Computed values

| formula | case | functional | remark | result |
|---|---|---|---|---|
| gallium nitride | B at the Ga position next to F at the N position, charge +2, atom: N with 1 B at 1.52 Å and 3 Ga at 2.03 to 2.04 Å, 1.5 Å from the defect | r2SCAN ΔSCF | such values missed their lab check | N 1s core-level shift relative to the perfect crystal 1.26 eV; initial-state component of the nitrogen 1s XPS chemical shift, referenced to the defect-free host 1.19 eV; final-state contribution to the N 1s core-level shift relative to the perfect crystal 0.07 eV |
| OH-terminated m-HfO2(-111) (terminal OH: 2.3 nm⁻², bridging OH: 2.3 nm⁻²) | N atom (in C10H31N5Ta; bonded to 2 C and Ta; one of 4 alike) of reacted Ta(NMe2)5 (turned into C10H31N5Ta (with H from the slab, on Hf and O)), surface coverage 0.76 nm⁻² | HSE06 ΔSCF on r2SCAN+rVV10 geometries | not checked against measurements; other products may be lower | core-level N 1s binding-energy shift (relative to N bonded to 2 C and Ta in gaseous Ta(NMe2)5, the mean over its unlike such atoms) -0.57 eV |
| pristine ruthenium (0001) substrate | N atom (in C2H6N; bonded to 2 C, and to 2 Ru of the surface) of the adsorbed product of the step Hf(NMe2)4 → Hf(NMe2)3* + NMe2*, surface coverage 0.99 nm⁻² | r2SCAN ΔSCF on r2SCAN+rVV10 geometries | not checked against measurements; the product may have lower forms | N 1s core-level shift (CLS) referenced to N with 2 C and one Hf as neighbors in the free Hf(NMe2)4 molecule, with the adsorbate-free substrate's work function added 0.52 eV; N 1s core-level shift in the initial-state approximation, referenced to N bonded to 2 C and Hf in gaseous tetrakis(dimethylamido)hafnium and vacuum-aligned by adding the adsorbate-free surface's work function 3.20 eV; final-state (screening) part of the N 1s shift (relative to N bonded to 2 C and Hf in gaseous Hf(NMe2)4, after adding the adsorbate-free surface's work function) -2.68 eV |
| β-Si3N4(0001) with 6.0 NH2 and 6.0 NH per nm² | N atom (in C6H18HfN3; bonded to 2 C and Hf; one of 2 alike) of the adsorbed product of the step N-Hf(NEtMe)3* + NH3 → N-Hf(NH2)(NEtMe)2* + HNEtMe (earlier: Hf(NEtMe)4 binds at N-H and loses NEtMe as HNEtMe), coverage 0.67 per nm² | r2SCAN ΔSCF on r2SCAN+rVV10 geometries | not checked against measurements; the product may have lower forms | N 1s core-electron binding energy (CEBE) relative to that of N with 2 C and one Hf as bonded neighbors in the free TEMAH molecule -1.68 eV; initial-state N 1s CLS (ref. N bound to 2 C and Hf in TEMAH gas) -0.95 eV; screening part of the N 1s CLS (ref. N bonded to 2 C and Hf in TEMAH gas) -0.73 eV |
| hydroxyl-terminated α-Al2O3(0001) at a bridging OH coverage of 15.3 nm⁻² | N atom (in C6H16HfN2; bonded to 2 C and Hf; accepting an H bond from O; one of 2 alike) of the adsorbed product of the step O-H* + O-Hf(NEtMe)3* → (O)2Hf(NEtMe)2* + HNEtMe (earlier: Hf(NEtMe)4 binds at O-H and loses NEtMe as HNEtMe), surface coverage 0.73 nm⁻² | PBEsol ΔSCF on r2SCAN+rVV10 geometries | not checked against measurements; the product may have lower forms | N 1s core-electron binding energy (CEBE) relative to that of N with 2 C and one Hf as bonded neighbors in the free TEMAH molecule -1.25 eV |
| α-cristobalite SiO2(101) surface with 4.9 single silanol groups per nm² | N atom (in C3H9NSi; bonded to 2 C and Si; accepting an H bond from O) of the adsorbed product of the step O-SiMe2(NMe2)* + H → O-SiMe(NMe2)* + CH4 (earlier: SiMe2(NMe2)2 binds at O-H and loses NMe2 as HNMe2), surface coverage 0.61 nm⁻² | PBEsol ΔSCF on r2SCAN+rVV10 geometries | not checked against measurements; the product may have lower forms | N 1s core-electron binding energy shift (ΔCEBE) from N with 2 C and one Si as bonded neighbors in an isolated Me2Si(NMe2)2 molecule 0.92 eV |
| pristine am-InGaZnO4 surface | N atom (in C6H18N3Si; bonded to 2 C and Si; one of 2 alike) of reacted SiH(NMe2)3 (split into C6H18N3Si (on O and Zn) and H (on Ga)), surface coverage 0.86 nm⁻² | r2SCAN ΔSCF on r2SCAN+rVV10 geometries | not checked against measurements; one small patch, and a learned potential made the glass; other products may be lower | N 1s core-level shift relative to N bonded to 2 C and Si in gas-phase SiH(NMe2)3 0.59 eV; initial-state component of the N 1s chemical shift with respect to N with one Si and 2 C neighbours in tris(dimethylamino)silane vapour 1.42 eV; final-state (screening) part of the N 1s shift (relative to N bonded to 2 C and Si in gaseous SiH(NMe2)3) -0.83 eV |
| aluminum nitride | interstitial H, charge -1, atom: N with 4 Al at 1.84 to 1.91 Å, 2.3 Å from the defect | r2SCAN ΔSCF | such values missed their lab check | N 1s core-level shift relative to the perfect crystal -0.93 eV; initial-state component of the nitrogen 1s XPS chemical shift, referenced to the defect-free host -0.92 eV; final-state contribution to the N 1s core-level shift relative to the perfect crystal -0.01 eV |
| silicon | substitutional N impurity next to interstitial N, charge 0, atom: N with 3 Si at 1.77 to 1.82 Å, part of the defect | HSE06 ΔSCF on r2SCAN geometries | such values missed their lab check; one k-point can split like atoms by about 0.3 eV | N 1s core-level binding energy shift relative to substitutional N on the Si site in charge state -1 0.33 eV |
| pristine tungsten (110) substrate | N atom (in H7NSi3; bonded to 3 Si, and to W of the surface) of reacted trisilylamine (split into H8NSi3 (on W) and H (on W)), surface coverage 0.88 nm⁻² | RPBE ΔSCF on r2SCAN+rVV10 geometries | not checked against measurements; other products may be lower | N 1s chemical shift from nitrogen bonded to 3 Si in the free SiH3(NSi2H6) molecule, vacuum-referenced by adding the adsorbate-free surface's work function -1.71 eV |
| structural model 2 of the SiO2 film on Si3N4 | N atom (bonded to 1 H at 1.01 Å and 2 Si at 1.72 to 1.74 Å; 3.6 Å into the amorphous Si3N4 from the interface) in a stack | r2SCAN ΔSCF on HSE06 geometries | atoms' shifts narrowly missed their lab check; one small model of the interface | ΔEB(N 1s) referenced to the average line position inside the a-Si3N4 layer 0.26 eV |
| pristine iridium (111) substrate | N atom (in H3N2; bonded to H and N, and to 2 Ir of the surface) of the adsorbed product of the step N2H4 → NHNH2* + H* (N2H4 dissociates at a bond to H), surface coverage 0.98 nm⁻² | r2SCAN ΔSCF on r2SCAN+rVV10 geometries | not checked against measurements; the product may have lower forms | N 1s core-level shift relative to N bonded to 2 H and one N in gas-phase N2H4 after adding the work function of the adsorbate-free surface -0.75 eV; N 1s XPS shift, initial-state part (ref. N bonded to 2 H and 1 N in N2H4 gas, Φ of adsorbate-free surface added) 3.69 eV; final-state effect on the nitrogen 1s core-level shift from nitrogen bonded to 2 H and another N in an isolated N2H4 molecule after vacuum-level alignment with the adsorbate-free surface's work function -4.44 eV |